vdW-DF-C09 gives the MgAg$_{8}$In$_{2}$ (100) surface in C2/m (film 14.3 angstroms in thickness) a work function of 4.06 eV. r2SCAN predicts that a (0001) film of TiCo3 (about 8 Å thick, with Ta for the outermost Ti) has a work function of 5.11 eV. r2SCAN+SOC gives the V$_{5}$WRu$_{4}$ (110) surface in P4/mmm (film 4.2 angstroms in thickness) a work function of 4.64 eV. WC gives the Mn$_{2}$NiAl$_{3}$ (110) surface in P4/mmm (film 7.8 angstroms in thickness) a work function of 4.42 eV. HSE06 predicts that the Ti$_{6}$CoCu (100) surface in I4/mmm (film 6.3 angstroms in thickness) has a work function of 3.81 eV. HSE06 predicts that the Ti$_{3}$Ta (100) surface in Imm2 (film 7.0 angstroms in thickness) has a work function of 3.26 eV. r2SCAN predicts that the (110) surface of ErCu2In in Fm-3m (4.6 Å film) has a work function of 3.19 eV. HSE12s gives the (100) surface of Ti2BN in Cmcm (6.2 Å film) a work function of 3.71 eV. r2SCAN predicts that the CoNiAl$_{6}$ (11$\bar{2}$0) surface in R3m (film 4.1 angstroms in thickness) has a work function of 4.19 eV. PBEsol gives the TaPt (001) surface in Pmma (film 5.0 angstroms in thickness) a work function of 4.27 eV. SG4 predicts that the Ba$_{2}$Ir$_{3}$O$_{8}$ (110) surface in C2/m (film 16.7 angstroms in thickness) has a work function of 3.28 eV. HSE06 predicts that the AgPSe (100) surface in Pnma (film 18.4 angstroms in thickness) has a work function of 4.56 eV. HISS+SOC gives a 2D slab of Nb$_{2}$WS$_{4}$Se$_{2}$ in Cm (2-layer slab) (remark: doubtful) a work function of 6.33 eV. optPBE-vdW predicts that the BiTeS (110) surface in C2/m (film 8.2 angstroms in thickness) (remark: doubtful) has a work function of 4.40 eV. PBEsol predicts that the TaCo$_{3}$ (0001) surface in P6$_{3}$/mmc (film 8.2 angstroms in thickness) has a work function of 4.99 eV. r2SCAN gives the La$_{2}$PTe (11$\bar{2}$0) surface in R3m (film 12.7 angstroms in thickness) a work function of 2.73 eV. vdW-DF-C09 gives the (010) surface of double perovskite La2ZnIrO6 (11.5 Å thick film) a work function of 4.40 eV. r2SCAN gives the BaIrAs$_{2}$ (001) surface in Cmcm (film 4.5 angstroms in thickness) a work function of 2.85 eV. PBEsol gives the ScNbP (010) surface in Pnma (film 7.1 angstroms in thickness) a work function of 3.65 eV. PBEsol predicts that the Ti$_{2}$Se$_{3}$ (10$\bar{1}$1) surface in R$\bar{3}$c (film 10.3 angstroms in thickness) has a work function of 5.03 eV. r2SCAN+SOC gives the Ir$_{2}$Rh$_{3}$ (010) surface in P2$_{1}$/m (film 3.8 angstroms in thickness) a work function of 5.32 eV. HSE06 predicts that the FePdNi$_{3}$ (100) surface in P$\bar{1}$ (film 8.2 angstroms in thickness) has a work function of 4.11 eV. r2SCAN gives the CaLa$_{4}$Y (101) surface in P4/mmm (film 10.7 angstroms in thickness) a work function of 2.86 eV. r2SCAN predicts that a (10$\bar{1}$0) thin film of BaSr$_{2}$Au$_{6}$ (approximately 7 Å in thickness, {11-20}-oriented in the parent hexagonal frame, silver in place of the outermost gold) has a work function of 3.47 eV.